| formula | symmetry | case | theory | remark | net spin moment of the cell [μB] | largest spin moment on one atom [μB] |
|---|---|---|---|---|---|---|
| α-rubidium azide | - | Ba dopant on a Rb site, 1/8 substitution | LDA | doubtful | 0.006 | 0.001 |
| YVO4 (yttrium orthovanadate) | No. 141 | Se dopant on a vanadium site, 1/6 substitution | BLYP | - | 1 | 0.193 |
| modified spinel magnesium orthosilicate | - | Ni dopant on a Si site, 1/4 substitution | PBEsol | - | 4 | 1.952 |
| CuK2Br3 | No. 62 | Se dopant on a Br site (site 1 of 3), 1/24 substitution | CAM-B3LYP | - | 1 | 0.440 |